Computed values

We ran PBEsol on a Ru dopant on an In site in InGaS₃ (space group #169) (1 in 6) (remark: doubtful) and found that its net spin moment of the cell is 0.129 μB and its largest spin moment on one atom is 0.058 μB. When an Au dopant on a Ge site (site 2 of 3) in wollastonite-type calcium metagermanate (1 in 6) is calculated with BEEF-vdW, the net spin moment of the cell is 1 μB and the largest spin moment on one atom is 0.396 μB. When a neutral Ta vacancy defect in TaO₂F (tantalum dioxyfluoride) (space group #74) (32-atom cell) is calculated with r²SCAN, the net spin moment of the cell is 3 μB and the largest spin moment on one atom is 0.644 μB. When Ba substituting for Nb in Cu3Nb2O8 (space group P-1) (1 in 4) is calculated with PBEsol+U (remark: not the ground state; doubtful), the net spin moment of the cell is 1 μB and the largest spin moment on one atom is 0.674 μB. When a neutral Se vacancy defect in a sheet of Hf₃S₂SeTe₃ (36-atom cell) is calculated with r2SCAN+D3(BJ) (remark: doubtful), the net spin moment of the cell is 0.500 μB and the largest spin moment on one atom is 0.031 μB. When a neutral Os-on-Sb antisite defect in NbOsSb (space group #216) (24-atom cell) is calculated with r2SCAN+SOC, the net spin moment of the cell is 0.986 μB, the largest spin moment on one atom is 0.426 μB and the largest orbital moment on one atom, in size is 0.069 μB. We ran HSE06 on a neutral In-on-Ga antisite defect in CuInGa₄O₈ (space group #216) (28-atom cell) and found that its net spin moment of the cell is 0.000 μB and its largest spin moment on one atom is 0.000 μB. We ran PBEsol on a neutral Cu vacancy defect in CuTi₂O₅ (space group #15) (32-atom cell) and found that its net spin moment of the cell is 1 μB and its largest spin moment on one atom is 0.629 μB. We ran optPBE-vdW on Cu substituting for Pb in zero-dimensional perovskite Cs4PbBr6 (space group R-3c) (1 in 4) and found that its net spin moment of the cell is 1.004 μB and its largest spin moment on one atom is 0.432 μB. When a P dopant on an O site in La₂C₂N₄O (space group #15) (1 in 6) is calculated with vdW-DF-C09, the net spin moment of the cell is 1 μB and the largest spin moment on one atom is 0.490 μB. When a Cu dopant on a Mn site (9-fold site) in Ca₂Mn₂O₂SSe (space group #1) (1 in 8) is calculated with r2SCAN+rVV10, the net spin moment of the cell is 4 μB and the largest spin moment on one atom is 3.984 μB. When a neutral H vacancy defect in Na₂HOBr (space group #11) (30-atom cell) is calculated with r²SCAN, the net spin moment of the cell is 1 μB and the largest spin moment on one atom is 0.896 μB. When a Ge dopant on a N site (6-fold site) in wurtsalt ZnZrN₂ (1 in 18) is calculated with r²SCAN, the net spin moment of the cell is 1 μB and the largest spin moment on one atom is 0.257 μB. We ran PBEsol on a Cd dopant on a Pd site in PdNi₇ (space group #225) (1 in 4) (remark: doubtful) and found that its net spin moment of the cell is 17.12 μB. We ran r²SCAN on a C dopant on an O site (site 4 of 5) in triclinic CaGe₂O₅ (10% C) and found that its net spin moment of the cell is 2 μB. We ran MVS on N substituting for O (next to 4 Gd) in Gd6MoO12 (space group R-3) (8.33% N) (remark: doubtful) and found that its net spin moment of the cell is 41 μB and its largest spin moment on one atom is 6.744 μB.